First-principles data

1. cubic Ni1 Sb3 [#204], fixed RhSb₃ cell: PBE (remark: without LO-TO splitting) highest Γ-point phonon frequency 194 cm-1
2. CdI2-type hafnium(IV) selenide, under +2.4% shear between [112̄0] and [0001]: MACE-MPA-0+D3(BJ) (machine-learned potential) (remark: without LO-TO splitting) highest Γ-point phonon frequency 213 cm-1
3. tetragonal ordered Sn₀.₂Ge₀.₈Se [#139]: MACE-MPA-0 (machine-learned potential) (remark: without LO-TO splitting) highest Γ-point phonon frequency 176 cm-1
4. cubic Li2 Pb1 [#227], fixed Ga₂Pb cell: PET-OMat-S (machine-learned potential) (remark: without LO-TO splitting) highest Γ-point phonon frequency 389 cm-1
5. orthorhombic Co1 In3 Ni2 [#65]: PET-OMat-S (machine-learned potential) (remark: without LO-TO splitting) highest Γ-point phonon frequency 244 cm-1
6. GaAlN2 [P3m1], +2% biaxial strain in the (0001) plane, other dimensions held: PBE (remark: without LO-TO splitting) highest Γ-point phonon frequency 725 cm-1
7. hexagonal In2 Mg2 O5 [#194]: MACE-MPA-0 (machine-learned potential) (remark: without LO-TO splitting) highest Γ-point phonon frequency 645 cm-1
8. tetragonal Ba2 Nb1 O6 Sn1 [#123]: MACE-MPA-0 (machine-learned potential) (remark: without LO-TO splitting) highest Γ-point phonon frequency 497 cm-1